Cp ligand loss from Al(CH3CH(CH2)CH3)2(Cp)* to give Al(CH3CH(CH2)CH3)2* and adsorbed Cp on the Al/Ir-terminated (110) surface of IrAl was studied in harmonic transition-state theory on rev-vdW-DF2 (remark: this method missed its lab check on barriers; an adsorbate's ring lies on the surface, and has nearly left its metal), where its log10(k_1/s⁻¹), forward step, T = 200 °C equals 10.4, its log10(k_1/s⁻¹), forward step, T = 300 °C equals 11.0 and its log10(k_1/s⁻¹), forward step, T = 400 °C equals 11.4. A Ga atom (bonded to 6 O; 3.85 Å from the defect) at interstitial H (charge -1; as H on metal; nearest metals In at 1.8 Å, In at 2.1 Å, In at 2.3 Å, In at 2.8 Å and In at 3.5 Å) in amorphous In-Ga oxide (In:Ga = 3:1) was studied in DFT-r2SCAN (remark: not checked against measurements; a learned potential made the glass; usually not the lowest form at this charge; without the cell's charged background, about 0.2 eV higher per unit of positive charge; with the core hole its sign may differ), where its ΔE_B(Ga 1s, initial state) with respect to the pristine-film Ga average equals -0.08 eV and its change in the atom's initial-state Ga 1s binding energy on introducing the defect equals 0.01 eV. Within RPBE at r2SCAN's lattice, a silicon-on-yttrium substitution in cubic Y2O3 (charge +2, C1 but nearly C2 symmetry, local vibrational mode: the 2nd highest of 4) (remark: its lab check passed, but had no case like this) is found to have a harmonic frequency ω of 759 cm^-1. An yttrium-on-molybdenum substitution in Mo2N (I41/amd, No. 141) was studied in PBEsol on r2SCAN geometries (remark: not checked against measurements; the host's order may not be its lowest; the perfect host can distort, which makes this less sure; may not be converged with the cell's size), where its solution energy of Y relative to bulk Y and bulk Mo equals -1.02 eV.